Calculated properties

- 2-atom W cluster on clean Si(100), p(2×2) asymmetric-dimer reconstruction, lowest heaped or upright form: r2SCAN+rVV10 (remark: may include a change of the surface itself; an atom lies within the surface) smallest W-W separation within the cluster 2.26 Å, nearest-neighbour distance to surface Si 2.56 Å, net Bader charge of the cluster 0.74 e, net Hirshfeld spin moment of the cluster 1.4 μB, cluster–support adhesion energy, E_adh (gas-phase cluster fixed in the adsorbed geometry as reference, positive for binding) 6.92 eV
- tungsten cluster (2 atoms) on SiO₂ (α-cristobalite, (101) surface, 4.9 Si-CH₃ per nm²), lowest heaped or upright form: r2SCAN+rVV10 smallest W-W separation within the cluster 2.11 Å, nearest-neighbour distance to surface O 2.51 Å, net Bader charge of the cluster 0.09 e, net Hirshfeld spin moment of the cluster 0.3 μB, cluster–support adhesion energy, E_adh (gas-phase cluster fixed in the adsorbed geometry as reference, positive for binding) 0.70 eV